Computed values

Within DFT-HSE06, naquite (iron monosilicide) (temperature: 300) is found to have a phonon thermal conductivity along c at 300 K from Boltzmann transport calculations with the HSE06 hybrid functional of 34.11 W m⁻¹ K⁻¹. Experiment gives it a thermal conductivity of 10 W/(m K) (298 K).